{"formula": "RuPdSi2", "sg": "Pmc2_1", "xc": "HSE06", "ΔEf [eV atom⁻¹]": -0.8}
{"formula": "Hf4CuGeC2", "sg": "P-6m2", "xc": "PBEsol", "ΔEf [eV atom⁻¹]": -0.7}
{"formula": "CaZn3Al", "sg": "I4mm", "xc": "PET-OMat-S (machine-learned potential)", "ΔEf [eV atom⁻¹]": -0.2}
{"formula": "Ni4AuIn3", "sg": "P4/mmm", "xc": "PBEsol", "ΔEf [eV atom⁻¹]": -0.1}